Calculated properties

Formula  Case  Method  Remark  Result
the reaction Ir(MeCp)(chd)* → Ir(chd)* + (MeCp)* on Ir(211) precovered with 5.5 H per nm²  1.82 nm² cell, chd: 1,3-cyclohexadiene  harmonic transition-state theory on r²SCAN+rVV10//rev-vdW-DF2  the same calculation in rev-vdW-DF2 missed its lab check on clean surfaces' barriers; an adsorbate's ring lies on the surface, and has nearly left its metal; may be too fast, as any rise to the separated fragments isn't counted  log10 of the forward rate constant in s⁻¹ (200 °C) 12.7; log10 of the forward rate constant in s⁻¹ (300 °C) 12.8; log10 of the forward rate constant in s⁻¹ (400 °C) 12.9
Si2H6(ad) → SiH3SiH2(ad) + H(ad) on Co/Si-terminated CoSi(100) precovered with 13.7 × 10¹⁴ Si atoms/cm²  cell cross-section 1.17 nm^2  harmonic transition-state theory on rev-vdW-DF2  this method missed its lab check on clean surfaces' barriers  log10 of the forward rate constant in s⁻¹ (200 °C) 7.4; log10 of the forward rate constant in s⁻¹ (300 °C) 8.1; log10 of the forward rate constant in s⁻¹ (400 °C) 8.7; log10 of the backward rate constant in s⁻¹ (300 °C, per site at unit coverages) -0.2; log10 of the reaction probability per collision from the gas (300 °C) -3.6
reaction MoH2Cp2* → MoHCp2* + H* on Mo(110) precovered with 11.4 H per nm²  cell cross-section 1.75 nm^2  harmonic transition-state theory on rev-vdW-DF2  this method missed its lab check on clean surfaces' barriers; an adsorbate's ring lies on the surface, and has nearly left its metal; an adsorbed state may be short-lived; may be too fast, as any rise to the separated fragments isn't counted  log10 of the forward rate constant in s⁻¹ (200 °C) 12.0; log10 of the forward rate constant in s⁻¹ (300 °C) 12.2; log10 of the forward rate constant in s⁻¹ (400 °C) 12.4
elementary step CHCC* → CH* + C2* over Al/Cu-terminated CuAl2(101) (θ phase)  -  harmonic transition-state theory on optB88-vdW//rev-vdW-DF2  the same calculation in rev-vdW-DF2 missed its lab check on barriers; the surface itself rearranges  log10 of the forward rate constant in s⁻¹ (200 °C) -1.2; log10 of the forward rate constant in s⁻¹ (300 °C) 1.2; log10 of the forward rate constant in s⁻¹ (400 °C) 3.0; log10 of the backward rate constant in s⁻¹ (300 °C, per site at unit coverages) 8.4
BH3* dissociation to BH2* + H* on F/Rh(111) with 11.9 F atoms/nm²  cell cross-section 1.01 nm^2  harmonic transition-state theory on optB88-vdW//rev-vdW-DF2  the same calculation in rev-vdW-DF2 missed its lab check on clean surfaces' barriers  log10 of the forward rate constant in s⁻¹ (200 °C) 9.9; log10 of the forward rate constant in s⁻¹ (300 °C) 10.5; log10 of the forward rate constant in s⁻¹ (400 °C) 10.9; log10 of the backward rate constant in s⁻¹ (300 °C, per site at unit coverages) 12.2
bond scission in CH3CCHC* yielding CH2CCHC* + H* on Si-terminated HfSi(210) (axes chosen so that b < c < a)  -  harmonic transition-state theory on RPBE//rev-vdW-DF2  -  log10 of the forward rate constant in s⁻¹ (200 °C) 4.1; log10 of the forward rate constant in s⁻¹ (300 °C) 5.7; log10 of the forward rate constant in s⁻¹ (400 °C) 6.8; log10 of the backward rate constant in s⁻¹ (300 °C, per site at unit coverages) 8.1
Mo(NH3)(PF3)3_ads → Mo(PF3)3_ads + NH3_ads on Mo2N(001) (β phase, Mo/N surface termination)  -  harmonic transition-state theory on RPBE//rev-vdW-DF2  -  log10 of the forward rate constant in s⁻¹ (200 °C) 12.8; log10 of the forward rate constant in s⁻¹ (300 °C) 12.9; log10 of the forward rate constant in s⁻¹ (400 °C) 12.9
Si2H6* → SiH3SiH2* + H* on Si-terminated tetragonal WSi2(112) with 14.5 preadsorbed Si atoms/nm²  cell cross-section 1.24 nm^2  harmonic transition-state theory on RPBE//rev-vdW-DF2  the surface itself rearranges; the layer rearranges into a lower form than its reference; an adsorbed state may be short-lived; the search may have missed a lower arrangement of the layer  log10 of the forward rate constant in s⁻¹ (200 °C) 6.9; log10 of the forward rate constant in s⁻¹ (300 °C) 7.7; log10 of the forward rate constant in s⁻¹ (400 °C) 8.2
reaction Hdmap* → dmap* + H* on Al-terminated NiAl(100)  Hdmap: 1-dimethylamino-2-propanol, dmap: 1-dimethylamino-2-propoxide  harmonic transition-state theory on rev-vdW-DF2  this method missed its lab check on barriers  log10 of the forward rate constant in s⁻¹ (200 °C) 13.0; log10 of the forward rate constant in s⁻¹ (300 °C) 13.0; log10 of the forward rate constant in s⁻¹ (400 °C) 13.0; log10 of the backward rate constant in s⁻¹ (300 °C, per site at unit coverages) -1.8; log10 of the reaction probability per collision from the gas (300 °C) 0.0
the reaction SiH2I2* → SiH2I* + I* on Si-terminated C54-TiSi2(111) precovered with 10.3 Cl per nm²  1.36 nm² cell  harmonic transition-state theory on optB88-vdW//rev-vdW-DF2  the same calculation in rev-vdW-DF2 missed its lab check on clean surfaces' barriers; the surface itself rearranges; the layer rearranges into a lower form than its reference; the layer has a lower arrangement that the search missed; the barrier may be too high, as the path starts above the reactants' lowest state; counts from the reactant's rearranged layer; the top may be too high, as its layer is in a higher form than the reactant's; may include a further rebuilding of the surface; no saddle was found on the path  log10 of the forward rate constant in s⁻¹ (200 °C) -11.2; log10 of the forward rate constant in s⁻¹ (300 °C) -6.8; log10 of the forward rate constant in s⁻¹ (400 °C) -3.7
the reaction Si2H6* → SiH3SiH2* + H* on Si-terminated CoSi2(111) precovered with 2.7 Me-amd per nm²  1.49 nm² cell, Me-amd: N,N'-dimethylacetamidinate  harmonic transition-state theory on RPBE//rev-vdW-DF2  the layer has a lower arrangement that the search missed  log10 of the forward rate constant in s⁻¹ (200 °C) -3.1; log10 of the forward rate constant in s⁻¹ (300 °C) -0.5; log10 of the forward rate constant in s⁻¹ (400 °C) 1.3; log10 of the reaction probability per collision from the gas (300 °C, if the layer doesn't block it) -14.5
the reaction cyclo[C(CH3)(NCH3)N(CH3)SiH2]* → cyclo[C(CH3)(NCH3)N(CH3)SiH]* + H* on Ni/Si-terminated NiSi(010) (axes b < a < c)  -  harmonic transition-state theory on RPBE//rev-vdW-DF2  a bond is so stretched that an adsorbate may be little more than its pieces; no saddle, as the path falls straight to the products  log10 of the forward rate constant in s⁻¹ (200 °C) 13.0; log10 of the forward rate constant in s⁻¹ (300 °C) 13.1; log10 of the forward rate constant in s⁻¹ (400 °C) 13.1
dissociation of adsorbed Hf(NH)I3 into adsorbed Hf(NH)I2 and I on the Hf/N-terminated HfN(100) surface  -  harmonic transition-state theory on r²SCAN+rVV10//rev-vdW-DF2  the same calculation in rev-vdW-DF2 missed its lab check on barriers  log10 of the forward rate constant in s⁻¹ (200 °C) 5.7; log10 of the forward rate constant in s⁻¹ (300 °C) 6.9; log10 of the forward rate constant in s⁻¹ (400 °C) 7.8; log10 of the backward rate constant in s⁻¹ (300 °C, per site at unit coverages) 9.5
elementary step SiH3CH3* → SiH2CH3* + H* on NbSi2(10-12) (Si termination) with CH3 pre-adsorbed at 7.8 per nm²  cell cross-section 1.53 nm^2  harmonic transition-state theory on r²SCAN+rVV10//rev-vdW-DF2  the same calculation in rev-vdW-DF2 missed its lab check on clean surfaces' barriers; the surface itself rearranges; the barrier may be far too high, as the path may not begin at the reactant's lowest pose; the layer rearranges into a higher form than its reference, and a lower one may exist; may include a further rebuilding of the surface  log10 of the forward rate constant in s⁻¹ (200 °C) 8.2; log10 of the forward rate constant in s⁻¹ (300 °C) 8.5; log10 of the forward rate constant in s⁻¹ (400 °C) 8.8
Al(N(CH3)2)3I(a) → Al(N(CH3)2)3(a) + I(a) on Al/Cu-terminated η2-CuAl(001) in the b < c < a setting  -  harmonic transition-state theory on optB88-vdW//rev-vdW-DF2  the same calculation in rev-vdW-DF2 missed its lab check on barriers  log10 of the forward rate constant in s⁻¹ (200 °C) 4.7; log10 of the forward rate constant in s⁻¹ (300 °C) 6.3; log10 of the forward rate constant in s⁻¹ (400 °C) 7.5; log10 of the backward rate constant in s⁻¹ (300 °C, per site at unit coverages) 3.2
elementary step Ru(PF3)5* → Ru(PF3)4* + PF3* over Ru(0001) in the presence of 5.7 preadsorbed NH species per nm²  cell cross-section 1.59 nm^2  harmonic transition-state theory on rev-vdW-DF2  this method missed its lab check on clean surfaces' barriers; only an estimate, as no saddle converged; may be too fast, as any rise to the separated fragments isn't counted  log10 of the forward rate constant in s⁻¹ (200 °C) 3.2; log10 of the forward rate constant in s⁻¹ (300 °C) 5.1; log10 of the forward rate constant in s⁻¹ (400 °C) 6.4; log10 of the reaction probability per collision from the gas (300 °C, if the layer doesn't block it) -8.1
dissociation of adsorbed CH3CH2CH2C into adsorbed CH3CH2CHC and H on the Al/Ru-terminated RuAl(110) surface  -  harmonic transition-state theory on rev-vdW-DF2  this method missed its lab check on barriers  log10 of the forward rate constant in s⁻¹ (200 °C) 9.0; log10 of the forward rate constant in s⁻¹ (300 °C) 9.7; log10 of the forward rate constant in s⁻¹ (400 °C) 10.3; log10 of the backward rate constant in s⁻¹ (300 °C, per site at unit coverages) 8.5
the reaction SiH4* → SiH3* + H* on Si-terminated tetragonal MoSi2(112) precovered with 1.8 C6H6 per nm²  1.65 nm² cell  harmonic transition-state theory on r²SCAN+rVV10//rev-vdW-DF2  the same calculation in rev-vdW-DF2 missed its lab check on clean surfaces' barriers  log10 of the forward rate constant in s⁻¹ (200 °C) 6.8; log10 of the forward rate constant in s⁻¹ (300 °C) 7.6; log10 of the forward rate constant in s⁻¹ (400 °C) 8.1; log10 of the reaction probability per collision from the gas (300 °C, if the layer doesn't block it) -3.9
reaction SiH* → H* + Si* on Si-terminated Mo3Si(110) precovered with 14.8 Si per nm²  cell cross-section 1.35 nm^2  harmonic transition-state theory on RPBE//rev-vdW-DF2  an adsorbed state may be short-lived; the layer has a lower arrangement that the search missed  log10 of the forward rate constant in s⁻¹ (200 °C) 6.4; log10 of the forward rate constant in s⁻¹ (300 °C) 7.6; log10 of the forward rate constant in s⁻¹ (400 °C) 8.5
*CHCHCHCHCCH + *O → *CHCCHCHCCH + *OH on W(110)  -  harmonic transition-state theory on RPBE//rev-vdW-DF2  -  log10 of the forward rate constant in s⁻¹ (200 °C, per site at unit coverages) -3.9; log10 of the forward rate constant in s⁻¹ (300 °C, per site at unit coverages) -0.8; log10 of the forward rate constant in s⁻¹ (400 °C, per site at unit coverages) 1.3; log10 of the backward rate constant in s⁻¹ (300 °C, per site at unit coverages) -0.4